cubic MnSrCs$_{2}$I$_{6}$ (space group Fm$\bar{3}$m) by TASK => hole effective mass m$_{h}$* harmonically averaged over directions 0.793 m_0, highest spin magnetic moment among all atomic sites 4.538 μ_B
rhombohedral ordered Ba$_{0.5}$Sr$_{0.5}$Te (space group R3m) by r2SCAN => hole effective mass m$_{h}$* harmonically averaged over directions 0.409 m_0, relative total energy (P4/mmm phase taken as zero) 47.97 meV per atom
orthorhombic In$_{2}$CrSbO$_{8}$ (space group Cmmm) by PBEsol (remark: doubtful) => hole effective mass m$_{h}$* harmonically averaged over directions 1.778 m_0
orthorhombic Cs$_{3}$FrBr$_{4}$Cl$_{4}$ (space group Amm2) by PBEsol (remark: doubtful) => hole effective mass m$_{h}$* harmonically averaged over directions 2.030 m_0
Sn4SiGe3Se12 (space group P1) by LDA => hole effective mass m$_{h}$* harmonically averaged over directions 0.903 m_0
monoclinic NbTaLa$_{2}$Se$_{8}$ (space group C2) by r2SCAN => hole effective mass m$_{h}$* harmonically averaged over directions 0.338 m_0
Cs1 F4 K1 Rb2 (space group Imm2) by r²SCAN+D3(BJ) (remark: doubtful) => hole effective mass m$_{h}$* harmonically averaged over directions 3.418 m_0
rhombohedral LaLiNI (space group R3m) by MGGAC => hole effective mass m$_{h}$* harmonically averaged over directions 1.161 m_0
rhombohedral PbHgCl$_{6}$ (space group R$\bar{3}$) by AM05 (remark: doubtful) => hole effective mass m$_{h}$* harmonically averaged over directions 2.031 m_0
cubic IrCdAgH$_{6}$ (space group F$\bar{4}$3m) by revTPSS => hole effective mass m$_{h}$* harmonically averaged over directions 1.121 m_0
monoclinic Zn$_{5}$CdSTe$_{4}$Se (space group Cm) by r2SCAN => hole effective mass m$_{h}$* harmonically averaged over directions 0.313 m_0, Γ-point frequency of the computational cell's topmost phonon branch 292.9 cm-1, ΔE$_{mix}$ vs. Cm CdZn$_{5}$SSe$_{5}$ and Cm CdZn$_{5}$STe$_{5}$ 11.95 meV per atom
trigonal Ag$_{3}$RbTeSe (space group P3m1) by r2SCAN => hole effective mass m$_{h}$* harmonically averaged over directions 0.554 m_0, Γ-point frequency of the computational cell's topmost phonon branch 246.6 cm-1